Simulation summary

Within PBE, the (0001) surface of ReFe3 in P63/mmc (8.1 Å film) is found to have a surface formation energy of 2.82 J/m^2.
FeB-type zirconium monosilicide(1 0 0) surface (3.5 Å thick) was studied in PBEsol, where its surface formation energy equals 2.54 J/m^2.
zincblende aluminum monophosphide(1 1 0) surface in F-43m, no. 216 (5.8 Å thick) was studied in PBE, where its surface formation energy equals 0.95 J/m^2.
Within PBE, cubic cadmium(II) selenide(1 1 0) surface in F-43m, no. 216 (8.8 Å thick) is found to have a surface formation energy of 0.26 J/m^2.
copper(1 1 0) surface in Fm-3m, no. 225 (8.7 Å thick) was studied in SCAN (remark: doubtful: it includes the strain energy of another functional's geometry), where its surface formation energy equals 1.83 J/m^2. In the lab, Cu (Fm-3m) shows a mean surface energy of 1.72 J/m² (at melting point).
Within RPBE, ordered Ga$_{0.5}$Al$_{0.5}$P$_{0.75}$As$_{0.25}$(0 1 0) surface in Cm, no. 8 (5.9 Å thick) (remark: doubtful: it includes the strain energy of another functional's geometry) is found to have a surface formation energy of 0.61 J/m^2.
Ga$_6$AsP$_2$Sb$_3$(10-10) surface in P31m, no. 157 (12.5 Å thick) was studied in r2SCAN (remark: doubtful: it includes the strain energy of another functional's geometry), where its surface formation energy equals 0.44 J/m^2.
OsPtO$_4$(0 1 0) surface in Cmmm, no. 65 (12.9 Å thick) was studied in PBE, where its surface formation energy equals 0.80 J/m^2.
Within PBEsol, the (10-10) surface of Sc2InN3 in P-3m1 (11.2 Å film) is found to have a surface formation energy of 2.92 J/m^2.
Within PBE, Cs$_3$HBr$_2$(11-20) surface in P-6m2, no. 187 (4.9 Å thick) is found to have a surface formation energy of 0.10 J/m^2.
IrCuGe$_2$(0 1 0) surface in Pnnm, no. 58 (13.1 Å thick) was studied in WC (remark: doubtful: it includes the strain energy of another functional's geometry), where its surface formation energy equals 1.31 J/m^2.
Within LDA, TiCrP(10-10) surface in P-62m, no. 189 (5.5 Å thick) (remark: doubtful: it includes the strain energy of another functional's geometry) is found to have a surface formation energy of 3.09 J/m^2.
The (001) surface of FeB-type TiSi in Pnma (7.4 Å film) was studied in PET-MAD-S 1.6 (machine-learned potential), where its surface formation energy equals 2.56 J/m^2.
ordered Zr$_{0.5}$Hf$_{0.5}$Se$_2$(1 0 0) surface in I-4m2, no. 119 (10.5 Å thick) was studied in PBEsol, where its surface formation energy equals 0.30 J/m^2.
Within PBE, Hf$_4$ZnSi(1 0 0) surface in I422, no. 97 (9.9 Å thick) is found to have a surface formation energy of 2.17 J/m^2.
Within SevenNet-l3i5 (machine-learned potential), Ir$_3$Rh(1 0 0) surface in I4/mmm, no. 139 (7.6 Å thick) is found to have a surface formation energy of 2.23 J/m^2.